Benchmark for antifluorite Rb2S (Fm-3m)

### Cohesive energy
| source | value | notes |
|---|---|---|
| diffusion Monte Carlo, on the r2SCAN+rVV10 structure | 2.74 eV/atom | calculated |
| DFT (PBE) | 2.55 eV/atom | calculated |
| AFQMC, on the r2SCAN+rVV10 structure | 2.77 eV/atom | calculated |
| r2SCAN+rVV10 | 2.81 eV/atom | calculated |
| r2SCAN meta-GGA | 2.7 eV/atom | calculated |
| experiment | 189 kcal/mol, or 2.732 eV per atom | antifluorite |
| experiment | 191.1 kcal/mol, or 2.762 eV per atom | experimental atomization energy per formula unit |
| experiment | 2.75 eV per atom | heats of formation |
| experiment | 192 kcal/mol, or 2.78 eV per atom | 298 K |

### Formation energy
| source | value | notes |
|---|---|---|
| BEEF-vdW, with its ensemble's spread | -1.067 eV/atom | calculated |
| vdW-DF3-opt2 | -1.098 eV/atom | calculated |
| PBE+D3 | -1.084 eV/atom | calculated |
| SevenNet-l3i5+D3(BJ) (machine-learned potential) | -1.13 eV/atom | calculated |
| r2SCANh | -1.224 eV/atom | calculated |
| revPBE | -0.969 eV/atom | calculated |
| B3LYP | -1.207 eV/atom | calculated |
| DFT-LDA | -1.142 eV/atom | calculated |
| PBE0 | -1.113 eV/atom | calculated |
| HSE06 hybrid DFT | -1.092 eV/atom | calculated |
| DFT (PBE) | -1.017 eV/atom | calculated |
| r2SCAN+rVV10 | -1.228 eV/atom | calculated |
| DFT (PBEsol) | -1.032 eV/atom | calculated |
| r2SCAN meta-GGA | -1.213 eV/atom | calculated |
| experiment | -83.2 kcal/mol, or -1.2 eV/atom | formation enthalpy, 298 K |

### Density
| source | value | notes |
|---|---|---|
| HSE06 hybrid DFT | 2.86 g/cm³ | calculated |
| HSEsol | 2.99 g/cm³ | calculated |
| DFT (PBE) | 2.808 g/cm³ | calculated |
| DFT (PBEsol) | 2.978 g/cm³ | calculated |
| r2SCAN meta-GGA | 2.87 g/cm³ | calculated |
| r2SCAN+rVV10 | 2.95 g/cm³ | calculated |
| experiment | 2.912 g/cm³ | C1 |